When trigonal PdCo₂ (space group P3̄m1, No. 164) (biaxial ε_∥ = -3%, (0001) plane) is calculated with PBE, the N(E) within ~0.2 eV of E_F is 0.756 states/eV per atom, the avg. Fermi velocity v_F is 4.231 10⁵ m/s, the DOS spin polarization near E_F is -53.54 % and the maximum site-projected spin moment is 1.764 μB.
We ran r2SCAN on orthorhombic WZrGe₂Si₂ (space group Amm2, No. 38) and found that its N(E) within ~0.2 eV of E_F is 0.330 states/eV per atom.
When orthorhombic WHf₂ (space group Cmmm, No. 65) (+2.4% [010] uniaxial strain) is calculated with PBEsol, the N(E) within ~0.2 eV of E_F is 1.352 states/eV per atom, the total energy per atom referenced to zero strain is 5.481 meV/atom and the uniaxial tensile stress (negative in compression) is 3.959 GPa.
We ran PBE+D3 on cubic Cu₃As (space group Pm3̄m, No. 221) and found that its N(E) within ~0.2 eV of E_F is 0.286 states/eV per atom.
We ran rVV10 on hexagonal Ir₃LaSi₂ (space group P6/mmm, No. 191) (biaxial ε_∥ = -1%, (0001) plane) (remark: doubtful) and found that its N(E) within ~0.2 eV of E_F is 0.332 states/eV per atom.
We ran PBE on cubic BiAuLi₂ (space group F4̄3m, No. 216) and found that its N(E) within ~0.2 eV of E_F is 0.123 states/eV per atom.
When orthorhombic AlInCu (space group Fmmm, No. 69) is calculated with LDA, the N(E) within ~0.2 eV of E_F is 0.343 states/eV per atom.
When tetragonal Pd₂LaGe₂ (space group I4/mmm, No. 139) (-1.5% [001] uniaxial strain) is calculated with LDA, the N(E) within ~0.2 eV of E_F is 0.549 states/eV per atom.
We ran PBEsol on orthorhombic NbTiGe₂Si₂ (space group F222, No. 22) (+1% [010] uniaxial strain) and found that its N(E) within ~0.2 eV of E_F is 0.283 states/eV per atom, its total energy per atom referenced to zero strain is 1.345 meV/atom and its uniaxial tensile stress (negative in compression) is 2.863 GPa.
When hexagonal AlTi (space group P6̄m2, No. 187) is calculated with LAK, the N(E) within ~0.2 eV of E_F is 1.121 states/eV per atom and the avg. Fermi velocity v_F is 3.248 10⁵ m/s.
We ran LDA (VWN) on orthorhombic Al₄CuNiIr₂ (space group Cmmm, No. 65) (+2.4% [010] uniaxial strain, lateral dimensions fixed) and found that its N(E) within ~0.2 eV of E_F is 0.336 states/eV per atom.
We ran PBE on orthorhombic PdPtSi₂ (space group Pmn2₁, No. 31) (strained +2.25% in shear between [001] and [100]) and found that its N(E) within ~0.2 eV of E_F is 0.233 states/eV per atom.
We ran PBEsol on trigonal MoWTa₂P₄ (space group P3m1, No. 156) and found that its N(E) within ~0.2 eV of E_F is 0.420 states/eV per atom.
When MoB2 (space group P6/mmm) (on the lattice of VB2) is calculated with LDA+SOC, the N(E) within ~0.2 eV of E_F is 0.406 states/eV per atom and the avg. Fermi velocity v_F is 7.375 10⁵ m/s.
We ran rSCAN on rhombohedral Fe₃SO₆ (space group R3, No. 146) and found that its N(E) within ~0.2 eV of E_F is 0.545 states/eV per atom, its DOS spin polarization near E_F is -78.14 % and its maximum site-projected spin moment is 3.832 μB.
We ran PBEsol on monoclinic Ti₂SiTe₆ (space group C2/m, No. 12) (biaxial ε_∥ = -2%, (001) plane) and found that its N(E) within ~0.2 eV of E_F is 0.476 states/eV per atom.
When CoPdCu (space group P-3m1) is calculated with PBEsol, the N(E) within ~0.2 eV of E_F is 0.943 states/eV per atom, the DOS spin polarization near E_F is -62.08 % and the maximum site-projected spin moment is 1.733 μB.
We ran PBEsol on orthorhombic ordered PtGe₀.₅Si₀.₅ (space group Pmn2₁, No. 31) (strained +3.6% in shear between [001] and [100]) and found that its N(E) within ~0.2 eV of E_F is 0.242 states/eV per atom, its total energy per atom referenced to zero strain is 5.569 meV/atom and its τ is 3.157 GPa.
When tetragonal IrCoSi₄ (space group P4/mmm, No. 123) (same cell size and shape as CoNiSi₄) is calculated with optB88-vdW, the N(E) within ~0.2 eV of E_F is 0.342 states/eV per atom.
We ran PBEsol on hexagonal MnZr₆Te₂ (space group P6̄2m, No. 189) and found that its N(E) within ~0.2 eV of E_F is 0.928 states/eV per atom, its DOS spin polarization near E_F is -11.28 % and its maximum site-projected spin moment is 0.774 μB.
When tetragonal InLiCs₂I₆ (space group P4/mmm, No. 123) (under 2 GPa pressure) is calculated with PBE, the N(E) within ~0.2 eV of E_F is 0.239 states/eV per atom.
We ran PBE on rhombohedral Ni₂PdCo₂ (space group R3̄m, No. 166) and found that its N(E) within ~0.2 eV of E_F is 1.228 states/eV per atom, its DOS spin polarization near E_F is -73.03 % and its maximum site-projected spin moment is 1.771 μB.
When tetragonal AuPd₆Fe (space group P4/mmm, No. 123) (biaxial ε_∥ = +1%, (110) plane) is calculated with PBEsol, the N(E) within ~0.2 eV of E_F is 1.013 states/eV per atom, the DOS spin polarization near E_F is -27.60 % and the maximum site-projected spin moment is 3.368 μB.
We ran PBE on hexagonal PdCo (space group P6̄m2, No. 187) (+1.5% [0001] uniaxial strain) and found that its N(E) within ~0.2 eV of E_F is 1.072 states/eV per atom, its avg. Fermi velocity v_F is 3.272 10⁵ m/s, its DOS spin polarization near E_F is -74.33 %, its maximum site-projected spin moment is 2.050 μB, its total energy per atom referenced to zero strain is 2.667 meV/atom and its uniaxial tensile stress (negative in compression) is 4.103 GPa. As measured, unstrained PdCo (phase not stated) has an ordered moment of 2 μB (for Co, neutron diffraction).